Calculations on trigonal NiAu2InSn [P3m1] (P = 4.5 GPa) with LAK yield a density of states within about 0.2 eV of the Fermi level of 0.370 states/eV per atom.
Calculations on a 2D sheet of BiSbS3 (lattice fixed to that of BiSbSe3) with DFT (PBEsol) (remark: doubtful) yield an ionization energy of 6.18 eV.
Calculations on LaYS3 [P3m1] (+0.5% uniaxial strain along [11-20]) with DFT (PBEsol) yield a volume of 24.0 Å³ per atom.
Calculations on orthorhombic Cd2Bi [Fmmm] with MACE-MPA-0 (machine-learned potential) (remark: doubtful: it relaxed to a cell whose proportions differ from the given one's by over 8%) yield a volume of 26.6 Å³ per atom.
Calculations on HfZrSn2S8 [C2/m] with DFT (r2SCAN) yield a shortest distance from Zr to its first shell of neighbours of 2.568 Å and a longest distance from Zr to its first shell of neighbours of 2.620 Å.
Calculations on Ba3GeO5 [I4/mcm] (+0.5% biaxial strain in the (001) plane) with rigid-ion Morse (force field) yield an energy relative to the unstrained cell of 0.232 meV/atom and a mean in-plane stress, positive in tension of 0.419 GPa.
Calculations on trigonal HfSi4C5 [P3m1] with GFN1-xTB (tight binding) yield a volume of 12.3 Å³ per atom.
Calculations on cubic Cu6NBr3 [Fm-3m] with DFT (PBEsol) yield a density of 6.403 g/cm³, a mean distance to the nearest neighbour of 2.194 Å, a lattice constant a of 8.701 Å and a mean distance from the Cu site to its first shell of neighbours of 1.903 Å.